DFT results

- SrIn2Sn2 (P-3m1), (10-11) surface: r²SCAN ΔE$_{ads}$ of undissociated CO$_2$ at the r²SCAN level -0.61 eV
- chalcopyrite cadmium germanium arsenide, (100)-oriented surface: r²SCAN ΔE$_{ads}$ of undissociated CO$_2$ at the r²SCAN level -0.25 eV